First-principles data

At the r²SCAN+D4 level, In2S2Se [#166] shows a volume of 23.5 Å³/atom. At the HSE level, the point defect Hg_In in Mg3La3AuIn2 [#157] (on 1 of 12 sublattice sites) shows a substitution energy of 0.24 eV. According to r²SCAN, BeCdGe2As4 [#82] has a density of 5.230 g/cm³, a mean distance to the nearest neighbour of 2.375 Å, a lattice constant a of 5.664 Å, a lattice constant c of 11.21 Å, a mean distance from Cd to its 4 nearest neighbours of 2.590 Å and a mean distance from Be to its 4 nearest neighbours of 2.301 Å. At the r²SCAN+rVV10 level, Sc3Ru2Al [#123] shows a density of states within about 0.4 eV of the Fermi level of 0.469 states/eV per atom. According to r²SCAN+D3(BJ)-ATM+SOC, Sc6IrAs2 [#189] (remark: doubtful: it includes the strain energy of another functional's geometry) has an energy of formation of -1.04 eV/atom. At the HSE level, a neutral Zn-on-Co antisite (next to 4 Co and 6 Zn) in CaCo5Zn7 [C2] (26-atom cell) shows a density of states within about 0.4 eV of the Fermi level of 0.253 states/eV per atom, a spin polarisation near the Fermi level of 8.35 %, a net spin moment of the cell of 14.34 μB and a largest spin moment on one atom of 2.096 μB. According to r²SCAN, L10 TaIr has a calculated band gap of 0.00 eV. According to GGA-PBEsol, CoPTe(100) surface [#31] (slab thickness = 3.6 Å) has a calculated band gap of 0.00 eV.